rev-vdW-DF2 run on Ta5Ru6Cu in Immm, #71 finished: density of states within about 0.4 eV of the Fermi energy = 0.750 states/eV per atom
mBEEF run on B2 VRu in Pm-3m, Ag substituting for V, 1 in 16 finished: density of states within about 0.4 eV of the Fermi energy = 1.197 states/eV per atom
DFT (r2SCAN) run on La8GeTe4S3 in R-3m, neutral Te interstitial, 32-atom cell finished: density of states within about 0.4 eV of the Fermi energy = 0.410 states/eV per atom
DFT-PBEsol run on Ba4PdCuZn2 in P-6m2 finished: density of states within about 0.4 eV of the Fermi energy = 0.847 states/eV per atom
sX-LDA run on Mg4RhPd2Ag in R-3m, #166, neutral palladium monovacancy (V(Pd)), 32-site supercell finished: density of states within about 0.4 eV of the Fermi energy = 0.343 states/eV per atom
r²SCAN+SOC run on PtPd3Ag2 in P21/m, #11 finished: density of states within about 0.4 eV of the Fermi energy = 0.904 states/eV per atom
WC run on In4SbSe3 in I4/mmm, #139 finished: density of states within about 0.4 eV of the Fermi energy = 0.335 states/eV per atom
DFT (r2SCAN) run on PtCuAl4 in C2/m, #12, neutral aluminum monovacancy (V(Al)) (next to 1 Cu and 3 Pt), 36-site supercell (remark: doubtful) finished: density of states within about 0.4 eV of the Fermi energy = 0.333 states/eV per atom
DFT (r2SCAN) run on Co4PtAl5 in P4/mmm, #123, neutral cobalt-on-aluminum antisite defect (Co(Al)) (site 3 of 3), 40-site supercell finished: density of states within about 0.4 eV of the Fermi energy = 0.362 states/eV per atom, DOS spin polarization near E_F = 9.19 %, net magnetic moment of the simulation cell (spin only) = 10.78 Bohr magnetons, max. atomic spin moment m_s = 2.223 Bohr magnetons
rSCAN run on 1T-PtSe2 in P-3m1, Al substituting for Pt, 1 in 9 finished: density of states within about 0.4 eV of the Fermi energy = 0.186 states/eV per atom
OFR2 run on IrPt2Al3 in Fmmm, #69 finished: density of states within about 0.4 eV of the Fermi energy = 0.225 states/eV per atom
r²SCAN+rVV10 run on Ti2Mo3Si3 in C2/c, #15, hafnium on the titanium site (Hf(Ti)), 1-in-8 replacement finished: density of states within about 0.4 eV of the Fermi energy = 0.579 states/eV per atom
hybrid DFT (HSE06) run on Mg3La4Co2 in P2/m, #10 finished: density of states within about 0.4 eV of the Fermi energy = 0.709 states/eV per atom
DFT (r2SCAN) run on HfZr3Ir4Sn4 in Pm, #6 finished: density of states within about 0.4 eV of the Fermi energy = 0.467 states/eV per atom, enthalpy of mixing ΔH_mix from the Pnma end members HfIrSn and ZrIrSn = 0.130 meV atom⁻¹
DFT (r2SCAN) run on PtSeTe in P-3m1, #164 finished: density of states within about 0.4 eV of the Fermi energy = 0.313 states/eV per atom
r²SCAN+rVV10 run on Y2Co12P7 in P-6, #174, lanthanum on the yttrium site (La(Y)) (15-fold site), 1-in-4 replacement finished: density of states within about 0.4 eV of the Fermi energy = 0.424 states/eV per atom, DOS spin polarization near E_F = 14.65 %, net magnetic moment of the simulation cell (spin only) = 18.35 Bohr magnetons, max. atomic spin moment m_s = 1.459 Bohr magnetons